Simulation summary

Q: What does r2SCAN+rVV10 give for BiPh3 adsorbed on α-cristobalite SiO2(101) with 4.9 single silanols per nm² (coverage 0.61 × 10¹⁴ cm⁻², molecular state)?
A: The shortest nonbonded distance from Bi of the adsorbed species to O of the substrate surface is 3.21 Å and the maximum change in Bi–C bond length upon adsorption is 0.019 Å.